{"formula": "polar o-phase (Pca21) ZrO2 (100) film with 6 layers of metal ions and vacuum on both sides", "case": "polar axis c, 1×2 cell, bare, doped with 1 Ge for Zr per 51 Å² cell, dopants in the outermost cation layer", "xc": "r²SCAN+rVV10", "remark": "this method missed its lab check; includes the doped film's leaving its phase with the dopants in the middle", "segregation energy from the film's middle (negative if favorable) [eV per Ge]": -0.175}
{"formula": "a free-standing (101) film of 6 cation layers cut from tetragonal (P42/nmc) Hf0.5Zr0.5O2", "case": "indexed on a 3.6 × 3.6 × 5.2 Å cell, Hf and Zr in alternate planes, bare, doped with 1 Ge for Hf per 45 Å² cell, dopants in the outermost cation layer", "xc": "one-shot HSE06 on r²SCAN+rVV10 orbitals and geometries", "remark": "the same calculation in r2SCAN+rVV10 missed its lab check", "segregation energy from the film's middle (negative if favorable) [eV per Ge]": 0.048}